Calculated properties

Within optB88-vdW, rorisite (CaClF) (+3% biaxial strain in the (001) plane) is found to have an electron effective mass of 0.85 m_e.